First-principles data

## aqueous F⁻-induced Si–Si bond cleavage in SiH$_3$–SiH$_3$, a cluster model for silicon, microsolvated by 2 extra waters, 1 mol/L etchant, associative route
r2SCAN-D4/SMD//B3LYP-D4 results
remark: this method missed its lab check; rough, as its top isn't a saddle
Gibbs energy of activation at 25 °C taken as the largest increase from the reactants or any preceding minimum: 79.5 kJ mol⁻¹
log10 of the reaction rate per bond in 1/s from the Eyring equation at 25 °C with 1 M etchant: -1.1

## low-density a-InGaZnO$_4$ (ρ = 5.53 g/cm³), Zn atom (bonded to 3 O; 3.89 Å from the defect) at an O vacancy holding one H (charge -1; as H on metal; the missing O was bonded to 1 Ga and 2 Zn; nearest metals Zn at 1.2 Å, Zn at 1.8 Å, Ga at 1.9 Å, Zn at 3.3 Å and Ga at 3.8 Å)
HSE06 on r2SCAN geometries results
remark: such values missed their lab check; a learned potential made the glass; it may ionize in a larger cell; metals trap two of the electrons, and in HSE06 such forms are almost never as stable as charge +1
electric quadrupole interaction constant C_Q(⁶⁷Zn): 55.3 MHz

## R3m InGaZnO$_4$ with S substituted for 1.56% of the O atoms (7.7×10²⁰ cm⁻³), Ga–Zn layer-segregated crystal, periodically repeated neutral dopant, 3m-symmetric site next to 1 Ga and 3 Zn, fixed undoped r2SCAN cell, no spin–orbit coupling
TASK on r2SCAN geometries results
remark: not checked against measurements; another form is close in energy, and other methods may prefer it
electron–dopant scattering potential (rms matrix element × cell volume) for states 0.60 Å⁻¹ apart and 1.09 eV from the band edge: 21 eV Å³

## amorphous InGaO_x (In/Ga = 1/5), In atom (bonded to 6 O; 3.01 Å from the defect) at interstitial H (charge -1; as a hydroxyl; nearest metals Ga at 2.4 Å, In at 2.6 Å, Ga at 2.7 Å, Ga at 2.9 Å and Ga at 2.9 Å)
r²SCAN results
remark: not checked against measurements; a learned potential made the glass; metals trap two of the electrons, and in HSE06 such forms are almost never as stable as charge +1; without the cell's charged background, about 0.2 eV higher per unit of positive charge; with the core hole its sign may differ
ΔE$_B$(In 1s, initial state) with respect to the pristine-film In average: -0.17 eV
change in the atom's initial-state In 1s binding energy on introducing the defect: 0.14 eV

## unpassivated germanium (100) in the p(2×2) tilted-dimer structure, Cl atom (in Cl2P; bonded to P; one of 2 alike) of reacted PCl3 (split into Cl2P (on Ge) and Cl (on Ge)), adsorption density 0.78 nm⁻²
r2SCAN ΔSCF on r2SCAN+rVV10 geometries results
remark: not checked against measurements; other products may be lower
initial-state contribution to the chlorine 2p3/2 chemical shift from chlorine bonded to phosphorus in PCl$_3$ vapour: -0.13 eV

## reaction Ni(CH2CHCH2)(Cp)* → Ni(CH2CHCH)(Cp)* + H* on Ni-terminated δ-Ni2Si(100) (axes b < a < c) precovered with 4.8 I per nm², slab area 1.05 × 10⁻¹⁴ cm² per cell
harmonic transition-state theory on rev-vdW-DF2 results
remark: this method missed its lab check on clean surfaces' barriers; the barrier may be too high, as the path starts above the reactants' lowest state; the layer rearranges into a higher form than its reference, and a lower one may exist; may be too fast, as any rise to the separated fragments isn't counted
log10(k$_1$/s⁻¹), forward step, T = 200 °C: 0.0
log10(k$_1$/s⁻¹), forward step, T = 300 °C: 2.2
log10(k$_1$/s⁻¹), forward step, T = 400 °C: 3.7
log10 γ (reaction probability per gas-phase collision with the surface, no blocking by the layer, 300 °C): -8.6

## W-O bond cleavage in WO$_2$(OH)-OWO$_2$OH by (COOH)2(aq), with WO$_2$(OH)-OWO$_2$OH as a model cluster for WO$_3$, 3 extra explicit H2O, [etchant] = 1 M, incoming ligand coordinates to the metal first
r2SCAN-D4/SMD//B3LYP-D4 results
remark: this method missed its lab check; includes the metal's uptake of water; the metal may hold too few waters; forms with a further bridge, which can be much lower, were left out
ΔG$_{RC}$ relative to isolated reactants (T = 25 °C): -34.8 kJ mol⁻¹
Gibbs free energy change at 25 °C from the separated reactants to transition state 1 (W-O bond-forming step): -19.2 kJ mol⁻¹
relative free energy ΔG of IM1 at 25 °C (bond still intact, new ligand other than water at the metal centre, separated reactants taken as zero): -47.6 kJ mol⁻¹
Gibbs free energy change at 25 °C from the separated reactants to the second intermediate, with the bond intact and a new non-water ligand on the metal center: -68.6 kJ mol⁻¹
free energy of the third transition state (W-O bond breaking) with respect to the isolated reactants at 25 °C: -24.2 kJ mol⁻¹
G$_{rel}$ of the product complex (25 °C, reference: infinitely separated reactants): -44.4 kJ mol⁻¹

## (110) surface of molybdenum, initially bare, with 10.7 hydrogen atoms added per square nanometer, recoil ejection of H from the surface, PKA: outermost H with 3 H–Mo bonds to the surface, E$_{PKA}$ = 3.305 eV, direction: outward normal, cell: 0.84 nm², temperature: 0 K, one trajectory
r2SCAN molecular dynamics results
max. H restoring force: 2.05 eV/Å
hydrogen height increase Δh at peak force: 0.98 Å
polar emission angle as the H comes clear of the surface: 22 degrees
in-plane E$_k$ of the H recoil as it escapes the surface: 0.02 eV
instantaneous kinetic energy of the substrate atoms as the H breaks clear: 0.02 eV
maximum atomic displacement in the slab as the H atom clears the surface: 0.04 Å